Simulation summary

Calculations on BaAsBS4 (No. 12) with PBEsol yield an electron effective mass m* of 0.80 m0. Calculations on Ge5SSe3Te (No. 107) with r2SCAN yield an electron effective mass m* of 0.21 m0. With r2SCAN, we obtain for Ag2SbInTe4 (No. 5) (on the lattice of Ag2SbGaTe4) an electron effective mass m* of 0.30 m0. With r2SCAN+rVV10, we obtain for C4H4N6S2 (No. 15) (remark: doubtful) an electron effective mass m* of 6.14 m0. Calculations on ZrTiNi2Si2 (R3m) with r2SCAN yield an electron effective mass m* of 0.81 m0. With N12, we obtain for Cd3Pb3S2Se4 (P3m1) an electron effective mass m* of 0.33 m0. With GAM, we obtain for Ba2Cu2Cd2S5 (No. 12) an electron effective mass m* of 0.25 m0. Calculations on C24H16F4I2N2 (No. 2) with rVV10 (remark: doubtful) yield an electron effective mass m* of 5.52 m0. With PBEsol, we obtain for MgCdBeSnS4 (I-4) an electron effective mass m* of 0.47 m0. With rev-vdW-DF2+U, we obtain for C10H24Cu2N4O8 (No. 2) (at 1 GPa) (remark: not the ground state; doubtful) an electron effective mass m* of 4.79 m0. Calculations on 2H-tungsten disulfide with MVS yield an electron effective mass m* of 0.55 m0. Calculations on C5H3I2N (No. 42) (+1.5% uniaxial strain along [100], other dimensions held) with r2SCAN+D3(BJ) yield an electron effective mass m* of 0.88 m0. With r2SCAN+D3(BJ), we obtain for C18H24N2O4 (No. 2) (at 2 GPa) (remark: doubtful) an electron effective mass m* of 2.20 m0. Calculations on Sn4GeS4Se (No. 160) with r2SCAN yield an electron effective mass m* of 0.24 m0. Calculations on PbZn4S3Se2 (Imm2) with r2SCAN (remark: doubtful) yield an electron effective mass m* of 0.75 m0. Calculations on lime (calcium oxide) (-2.4% biaxial strain in the (110) plane) with HSE12 yield an electron effective mass m* of 0.53 m0. In experiments on unstrained CaO (phase not stated), the electron mass is 0.5 m_e (700 K, Hall mobility). Calculations on ZrTi2Pt3Si3 (No. 156) (-1% biaxial strain in the (0001) plane) with HLE16 yield an electron effective mass m* of 0.46 m0. Calculations on InNbO4 (P2/c) (-1% biaxial strain in the (001) plane) with r2SCAN yield an electron effective mass m* of 1.21 m0. Calculations on chalcopyrite silver gallium sulfide (No. 122) (+1.6% biaxial strain in the (110) plane) with HSE06 yield an electron effective mass m* of 0.19 m0. With HSE06+D3(BJ), we obtain for C26H12S8 (P-1) (remark: doubtful) an electron effective mass m* of 3.01 m0. Calculations on Cs2Ag2HfSe4 (No. 21) with LMBJ yield an electron effective mass m* of 0.66 m0. With r2SCAN+rVV10, we obtain for CsRbMgI4 (No. 63) an electron effective mass m* of 0.46 m0. With HSE06, we obtain for AgRhGeS4 (No. 74) an electron effective mass m* of 0.47 m0. With optB88-vdW, we obtain for La2YIn3Te6 (C2/m) (remark: doubtful) an electron effective mass m* of 0.66 m0.